Simulation summary

| Formula | System | Method | Remark | Result |
|---|---|---|---|---|
| neutral Y atom interacting with a neutral Hf atom in vacuum | lowest electronic state found, spin-unrestricted | scalar-relativistic CCSD(T) | unlike r2SCAN's | number of excess majority-spin electrons at a distance of 1.6 Å 1; number of excess majority-spin electrons at a distance of 2.4 Å 1 |
| neutral Li atom interacting with a neutral Pb atom in vacuum | lowest electronic state found, spin-unrestricted | scalar-relativistic r2SCAN | - | number of excess majority-spin electrons at a distance of 1.5 Å 3; number of excess majority-spin electrons at a distance of 1.6 Å 3; number of excess majority-spin electrons at a distance of 1.8 Å 3; number of excess majority-spin electrons at a distance of 2 Å 3; number of excess majority-spin electrons at a distance of 2.2 Å 3 |
| neutral P atom interacting with a neutral Te atom in vacuum | lowest electronic state found, spin-unrestricted | scalar-relativistic r2SCAN | spin-contaminated, so the true ground state's may differ | number of excess majority-spin electrons at a distance of 0.4 Å 1 |
| neutral Mg atom interacting with a neutral Sc atom in vacuum | lowest electronic state found, spin-unrestricted | scalar-relativistic Hartree-Fock | unlike r2SCAN's | number of excess majority-spin electrons at a distance of 0.8 Å 5; number of excess majority-spin electrons at a distance of 1.4 Å 1; number of excess majority-spin electrons at a distance of 1.5 Å 1; number of excess majority-spin electrons at a distance of 1.6 Å 1; number of excess majority-spin electrons at a distance of 2.2 Å 1; number of excess majority-spin electrons at a distance of 2.4 Å 1 |
| neutral atomic manganese in the gas phase | lowest spin-unrestricted state found | scalar-relativistic r2SCAN | - | net number of unpaired spins 5; highest occupied orbital energy -4.55 eV |
| neutral Rb atom interacting with a neutral Ba atom in vacuum | lowest electronic state found, spin-unrestricted | scalar-relativistic r2SCAN | spin-contaminated, so the true ground state's may differ | number of excess majority-spin electrons at a distance of 0.6 Å 1; number of excess majority-spin electrons at a distance of 2.2 Å 1; number of excess majority-spin electrons at a distance of 2.4 Å 1; number of excess majority-spin electrons at a distance of 2.6 Å 1; number of excess majority-spin electrons at a distance of 2.8 Å 1; number of excess majority-spin electrons at a distance of 3 Å 1 |
| neutral Br atom interacting with a neutral Ba atom in vacuum | lowest electronic state found, spin-unrestricted | scalar-relativistic MP2 | less sure, as one determinant describes the pair poorly; unlike r2SCAN's | number of excess majority-spin electrons at a distance of 1.4 Å 1 |
| neutral F atom interacting with a neutral Mo atom in vacuum | lowest electronic state found, spin-unrestricted | scalar-relativistic r2SCAN | - | number of excess majority-spin electrons at a distance of 1.1 Å 1; number of excess majority-spin electrons at a distance of 1.2 Å 1; number of excess majority-spin electrons at a distance of 1.3 Å 1; number of excess majority-spin electrons at a distance of 1.4 Å 5; number of excess majority-spin electrons at a distance of 1.5 Å 5; number of excess majority-spin electrons at a distance of 1.6 Å 5 |